First-principles data

Q: What does r²SCAN0 give for Pr3Ga3Ge2O10S3 (space group P-62c) (remark: 4f levels left out)?
A: The calculated band gap E_g is 5.7 eV.

Q: What does HSEsol give for SmAlO3 (space group Pnma) (remark: 4f levels left out)?
A: The calculated lowest direct bandgap is 6.26 eV.

Q: What does r²SCAN+rVV10 give for LiBaF3 (space group Pm-3m)?
A: The unit-cell edge length a is 3.960 Å.
In the lab, it shows a = 3.996 Å (inverse cubic perovskite, X-ray powder diffraction).

Task: estimate the BLYP result for chalcopyrite ZnGeP2 (remark: the highest polar mode's).
Answer: TO phonon frequency at Γ 347 1/cm